Computed values

strontium hafnium bismuth oxide Sr2HfBiO6 [#14] by SevenNet-l3i5 (machine-learned potential) => mean atomic volume 15 Å3/atom
MgMnRu2 intermetallic [#166], (0001) biaxial strain, ε_∥ = +3%, ε_⊥ = 0 by HSE06 => density of states within about 0.4 eV of the Fermi energy 0.625 states/eV per atom, spin polarization near the Fermi level -30.46 %, maximum site-projected spin moment 3.934 μB
In5P2BiSb2 [#160] by SevenNet-0 (machine-learned potential) => lowest optical phonon frequency at Γ (imaginary shown as negative) 21.39 1/cm
lanthanum nickel nitride LaNi2N4 [#88] by rMS-RPBEl => density of states within about 0.4 eV of the Fermi energy 0.884 states/eV per atom
sodium lithium cobalt sulfide NaLiCoS2 [#8] by HSE06 => Debye temperature from elastic constants 376.9 K
RbCrS2O8 [P-3] by r2SCAN => mean atomic volume 14 Å3/atom
TiAu4 intermetallic [#87], +3% strain applied along the [110] axis by AM05 => density of states within about 0.2 eV of the Fermi energy 0.604 states/eV per atom
Pd6Cu2Zn [Fmmm] by r2SCAN => incompressibility 174 GPa